Simulation summary

Crystal & System & Method & Bond length Si-F [Å] & Shortest bond length Si-O [Å] & Longest bond length Si-O [Å] & Bond length Si-N (to the adsorbate) [Å] \\
\hline
F-terminated α-cristobalite SiO2(101) (4.9 F/nm²) & surface Si atom (bonded to F and 3 O, and to N of the adsorbate; 1.2 Å below the adsorbate-free surface's top heavy atom) beside intact adsorbed HNMe2, coverage = 0.61/nm2 & r2SCAN+rVV10 & 1.61 & 1.64 & 1.70 & 2.07 \\